Simulation summary

At the DFT-PBEsol level, Ni$_{3}$Cs$_{2}$P$_{2}$I$_{2}$ (space group Fmm2) ((100) plane strained biaxially by +1%) shows an effective mass of electrons of 0.78 mₑ.
At the DFT (LDA) level, monoclinic NiP2 (space group C2/c) (-1.6% biaxial strain in the (100) plane) (remark: doubtful: the gap is so narrow that the bands may be inverted) shows an effective mass of electrons of 0.09 mₑ.
According to vdW-DF-cx, ordered GaTe$_{0.25}$Se$_{0.75}$ (space group P3m1) ([11$\bar{2}$0] axis strained uniaxially by +2.4%) (remark: doubtful: the gap is so narrow that the bands may be inverted) has an effective mass of electrons of 0.07 mₑ.
At the DFT-PBEsol level, LiNaAsPN$_{4}$ (space group I$\bar{4}$) ([001] axis strained uniaxially by +0.75%) shows an effective mass of electrons of 0.52 mₑ.